| Formula | Case | Method | Result |
|---|---|---|---|
| the reaction NH3* + O* → NH2* + OH* on Ru(0001) precovered with 5.9 O per nm² | 1.02 nm² cell | harmonic transition-state theory on RPBE//rev-vdW-DF2 | lg(k_f/s⁻¹) at 200 °C, site-normalised, unit coverages -0.1; lg(k_f/s⁻¹) at 300 °C, site-normalised, unit coverages 2.2; lg(k_f/s⁻¹) at 400 °C, site-normalised, unit coverages 3.8; log10 of the site-normalized backward rate constant in s⁻¹ at unit coverages, 300 °C 9.3 |
| SiO* dissociation to O* and Si* on the Mo(111) surface | - | harmonic transition-state theory on RPBE//rev-vdW-DF2 | lg(k_fwd/s⁻¹) at 200 °C 7.5; lg(k_fwd/s⁻¹) at 300 °C 8.4; lg(k_fwd/s⁻¹) at 400 °C 9.1; log10 of the site-normalized backward rate constant in s⁻¹ at unit coverages, 300 °C 6.7; log10 of the probability of reaction per surface impingement from the gas at 300 °C 0.0 |